1. bcc Mo(110) / 15 atomic planes of O-terminated monoclinic MoO2(010) / bcc Mo(110) junction, bottom-to-top order, 12:3:12 commensurate interface supercell (surface cells per layer), max. strain 2.8%, layer-to-layer twist of close-packed rows 12°, then 12°: DFT-r2SCAN (remark: this method missed its lab check; an idealized interface; a layer is distorted or partly rebuilt) work of adhesion (between the lower Mo and the MoO2) 2.56 J/m²
2. Al-terminated θ-CuAl2(110) / 7 atomic planes of N-terminated rock-salt TaN(111) / Al-terminated θ-CuAl2(110) junction, bottom-to-top order, 3:7:3 commensurate interface supercell (surface cells per layer), max. strain 2.1%, layer-to-layer twist of close-packed rows 17°, then 17°: DFT-PBEsol (remark: the same calculation in r2SCAN missed its lab check; an idealized interface; a layer is distorted or partly rebuilt; this functional has a lower form; counted to the lower form of the bare face) work of adhesion (between the lower CuAl2 and the TaN) 0.91 J/m², work of adhesion (between the TaN and the upper CuAl2) 0.87 J/m²